uncharged 180° domain wall in an SnS-type monolayer of SiS, starting wall site a row with the metal on the upper side, wall density two per 6 cells | LDA (remark: not checked against measurements; the wall may be at a saddle, and functionals differ widely) | domain wall formation energy (< 0 when stripe domains are lower in energy) 259.01 meV/Å | maximum polar displacement between domain walls normalized to the single-domain value 1.04
uncharged 180° domain wall in an SnS-type monolayer of PbGeS2 (Ge and S above, Pb and S below), starting wall site a row with the metal on the upper side, wall density two per 6 cells | LDA (remark: not checked against measurements; the wall may be at a saddle, and functionals differ widely) | domain wall formation energy (< 0 when stripe domains are lower in energy) 42.97 meV/Å | maximum polar displacement between domain walls normalized to the single-domain value 1.13
an uncharged 180° domain wall in an SnS-type monolayer of SiSe, started on a row with an upper metal, two walls per 6 cells | r2SCAN+rVV10 (remark: not checked against measurements; the wall may be at a saddle, and functionals differ widely) | domain wall formation energy (< 0 when stripe domains are lower in energy) 276.73 meV/Å | maximum polar displacement between domain walls normalized to the single-domain value 1.06